{"formula": "ScPtIn", "sg": "P-62m", "xc": "r²SCAN", "N(EF) including spin-orbit coupling [per eV per atom]": 0.66}